F on N's site with added H near the interface of Si3N4 on the polar faces of GaN, depth 3.2 Å in the GaN, Ga-polar (0001) face against Si₃N₄, interface 1 by HSE06 (remark: one site in one model; its depth differs with its charge; not checked against measurements) => H dissociation energy to an interstitial site 4.9 Å into GaN, E_F at E_V of GaN (positive if bound) -1.11 eV